When thermal (plasma-free) ALD of Rh on Rh(111), RhH(PF3)4 + HCOOH chemistry (doses: 10 Pa for 2 s then 100 Pa for 10 s, with 5 s purges) is calculated with a mean-field microkinetic model on r2SCAN+rVV10//rev-vdW-DF2 (worse than guessing on published processes) (remark: this model missed its lab check; the slab's lower magnetic state isn't used; no growth of Rh, with solid Rh2P favoured; that may be false, as this functional puts deposition too far uphill; the precursor alone deposits more if its residues can form a compound; not yet steady; a gap in growth may be false, as a full layer can jam in the model), the net number of Rh atoms deposited per unit area per cycle at 300 °C is 0.00 atoms/nm² and the net number of Rh atoms deposited per unit area per cycle at 400 °C is 0.00 atoms/nm².